Computed values

| Crystal | Case | Method | Remark | Result |
|---|---|---|---|---|
| hydroxylated β-Ga2O3(010) at a terminal OH coverage of 5.8 nm⁻² and a bridging OH coverage of 5.8 nm⁻² | surface O atom (bonded to 2 H and Ga; donating an H bond to Br; 0.2 Å below the adsorbate-free surface's top heavy atom) beside reacted HBr (split into Br (on Ga) and H (on O)), at a coverage of 0.73/nm² | HSE06 ΔSCF on r2SCAN+rVV10 geometries | its lab check passed, but had no case like this; other products may be lower | core-level O 1s binding energy (from the vacuum level of the adsorbate-free surface, calibrated to one measured line) 539.40 eV; core-level O 1s binding-energy shift (relative to the substrate's own line) 3.64 eV |
| hydroxylated wurtzite ZnO(0001), with 5.6 bridging OH per nm² | surface O atom (bonded to 2 H and Zn; donating 3 H bonds to O; 0.5 Å above the adsorbate-free surface's top heavy atom) beside reacted H2O2 (split into HO2 (on Zn) and H (on O)), coverage 0.92 per nm² | HSE06 ΔSCF on r2SCAN+rVV10 geometries | the slab has an unscreened polarization field; the slab's own field lowers the top's lines by roughly 0.2 eV against the substrate's; other products may be lower | core-level O 1s binding energy (from the vacuum level of the adsorbate-free surface, calibrated to one measured line) 535.93 eV; core-level O 1s binding-energy shift (relative to the substrate's own line) 2.82 eV |
| (-111)-oriented monoclinic ZrO2 after surface hydroxylation (4.5 × 10¹⁴ OH/cm² in bridging sites) | surface O atom (bonded to H and Zr, and to Zn of the adsorbate; 0.4 Å above the adsorbate-free surface's top heavy atom) beside intact adsorbed ZnEt2, at a coverage of 0.75/nm² | HSE06 ΔSCF on r2SCAN+rVV10 geometries | its lab check passed, but had no case like this; a bond of the surface opens | core-level O 1s binding energy (from the vacuum level of the adsorbate-free surface, calibrated to one measured line) 535.87 eV; core-level O 1s binding-energy shift (relative to the substrate's own line) 1.24 eV |
| aminated (001) surface of monoclinic HfO2 with 3.8 bridging NH2 and 3.8 bridging OH groups per nm² | surface O atom (bonded to N and 2 Hf; 0.2 Å below the adsorbate-free surface's top heavy atom) beside reacted XeF2 (split into Xe (with no bond to the surface) and 2 × F (on Hf)), at a coverage of 0.95/nm² | r2SCAN ΔSCF on r2SCAN+rVV10 geometries | its lab check passed, but had no case like this; the surface is metastable, as it has a lower form; other products may be lower | core-level O 1s binding energy (from the vacuum level of the adsorbate-free surface, calibrated to one measured line) 537.50 eV; core-level O 1s binding-energy shift (relative to the substrate's own line) 2.79 eV; initial-state part of the O 1s shift (relative to the substrate's own line) 2.05 eV; final-state (screening) part of the O 1s shift (relative to the substrate's own line) 0.74 eV |
| amorphous Al2O3 with 7.2 OH per nm² | O atom (bonded to H and C; accepting an H bond from O, donating 2 H bonds to O) of intact adsorbed 2,2,6,6-tetramethyl-3,5-heptanedione (enol), coverage 0.45 per nm² | HSE06 ΔSCF on r2SCAN+rVV10 geometries | its lab check passed, but had no case like this; one small patch, and a learned potential made the glass; the surface is metastable, as it has a lower form | core-level O 1s binding energy (from the vacuum level of the adsorbate-free surface, calibrated to one measured line) 538.90 eV; core-level O 1s binding-energy shift (relative to the substrate's own line) 2.91 eV |
| clean GaN(10-10) | O atom (in O4Ru; bonded to Ru, and to N of the surface) of reacted RuO4 (split into O3Ru (on Ga and N) and O (on Ga)), at a coverage of 1.01/nm² | HSE06 ΔSCF on r2SCAN+rVV10 geometries | its lab check passed, but had no case like this; other products may be lower; less sure, as electrons probably drifted into a level that the hole pulls down | core-level O 1s binding energy (from the vacuum level of the adsorbate-free surface, calibrated to one measured line) 537.45 eV |
| bare rutile-phase TiO2 (110) substrate | surface O atom (bonded to 2 Ti, and to In of the adsorbate; level with the adsorbate-free surface's top heavy atom; one of 2 alike) beside the adsorbed product of the step InMe3 → InMe2* + Me*, at a coverage of 0.87/nm² | r2SCAN ΔSCF on r2SCAN+rVV10 geometries | its lab check passed, but had no case like this; the product may have lower forms | core-level O 1s binding energy (from the vacuum level of the adsorbate-free surface, calibrated to one measured line) 535.67 eV; core-level O 1s binding-energy shift (relative to the substrate's own line) -0.39 eV; initial-state part of the O 1s shift (relative to the substrate's own line) -0.46 eV; final-state (screening) part of the O 1s shift (relative to the substrate's own line) 0.07 eV |
| α-cristobalite SiO2(101) with 4.9 single silanols per nm² | O atom (in C4H10GaO3; bonded to 2 O) of the adsorbed product of the step O-GaEt2* + O3 → O-GaEt(CH2CH2-OOOH)* (earlier: GaEt3 binds at O-H and loses Et as C2H6), coverage 0.61 per nm² | HSE06 ΔSCF on r2SCAN+rVV10 geometries | its lab check passed, but had no case like this; the product may have lower forms; less sure, as electrons probably drifted into a level that the hole pulls down | core-level O 1s binding energy (from the vacuum level of the adsorbate-free surface, calibrated to one measured line) 540.57 eV; core-level O 1s binding-energy shift (relative to the substrate's own line) 2.61 eV |
| Ru(0001)/a-SiO2/Ru(0001) stack with 1.1 extra O atoms per nm² | O atom (bonded to 1 Si at 1.62 Å and 1 Ru at 1.98 Å with an angle of 117°; 3.2 Å from the defect's centre; 1.9 Å into the amorphous SiO2 from the electrode's outer plane) at Si on Ru's site (in the electrode's outer plane) in a stack | LAK ΔSCF on r2SCAN geometries | atoms' shifts narrowly missed their lab check; one small model of the interface; the oxide's binding energies are probably too high | core-level O 1s binding energy (from the Fermi level, calibrated to one measured line) 529.40 eV |
| Pt(111) (clean surface) | O atom (in C5O5W; bonded to C; O-C 1.13 Å) of the adsorbed product of the step W(CO)6 → W(CO)5* + CO*, at a coverage of 0.94/nm² | r2SCAN ΔSCF on r2SCAN+rVV10 geometries | its lab check passed, but had no case like this; the program warned about the relaxation's electronic state; the product may have lower forms; a charge-transfer final state, so the main line may lie higher | core-level O 1s binding energy (from the Fermi level, calibrated to one measured line) 532.66 eV |
| a-InGaZnO4 functionalized with OH at 6.9 groups/nm² | O atom (in C2H7GaNO; bonded to H and Ga; accepting an H bond from O) of the adsorbed product of the step O-Ga(NMe2)2* + H2O → O-Ga(NMe2)(OH)* + HNMe2 (earlier: Ga(NMe2)3 monomer binds at O-H and loses NMe2 as HNMe2), at a coverage of 0.86/nm² | PBEsol ΔSCF on r2SCAN+rVV10 geometries | its lab check passed, but had no case like this; one small patch, and a learned potential made the glass; the surface is metastable, as it has a lower form; the product may have lower forms | core-level O 1s binding energy (from the vacuum level of the adsorbate-free surface, calibrated to one measured line) 536.80 eV; core-level O 1s binding-energy shift (relative to the substrate's own line) 2.16 eV |
| a-SiO2 between two TiN(001) contacts (1.7 extra O/nm²) | added O atom (bonded to 6 Ti at 2.15 to 2.27 Å; 4.2 Å into the electrode from the electrode's outer plane) at O on N's site (4.2 Å into the electrode from the electrode's outer plane) in a stack | PBEsol ΔSCF on r2SCAN geometries | atoms' shifts narrowly missed their lab check; one small model of the interface | core-level O 1s binding energy (from the Fermi level, calibrated to one measured line) 531.60 eV |
| OH–Si(111) with 100% coverage of the atop sites | surface O atom (bonded to H and Si, and to Mo of the adsorbate; 0.1 Å below the adsorbate-free surface's top heavy atom; one of 2 alike) beside reacted MoO2Cl2 (split into Cl2MoO (on O) and O (on Si)), at a coverage of 0.87/nm² | r2SCAN ΔSCF on r2SCAN+rVV10 geometries | its lab check passed, but had no case like this; an idealized termination; other products may be lower | core-level O 1s binding energy (from the vacuum level of the adsorbate-free surface, calibrated to one measured line) 536.86 eV |
| adsorbate-free hexagonal La2O3(0001) | surface O atom (bonded to 2 La, and to C of the adsorbate; 1.2 Å above the adsorbate-free surface's top heavy atom) beside reacted hexafluorobutadiene (split into 3 × F (on La) and C4F3 (on La and O)), at a coverage of 0.83/nm² | PBEsol ΔSCF on r2SCAN+rVV10 geometries | its lab check passed, but had no case like this; other products may be lower; a little less sure, as it converged slowly | core-level O 1s binding energy (from the vacuum level of the adsorbate-free surface, calibrated to one measured line) 536.71 eV |
| bare W(110) | O atom (in C11H10Co2O5; bonded to C, and to 3 W of the surface) of the adsorbed product of the step CCTBA → CO* + C11H10Co2O5* (CCTBA dissociates at its Co-C bond), coverage 0.88 per nm² | RPBE ΔSCF on r2SCAN+rVV10 geometries | its lab check passed, but had no case like this; the product may have lower forms | core-level O 1s binding energy (from the Fermi level, calibrated to one measured line) 532.13 eV |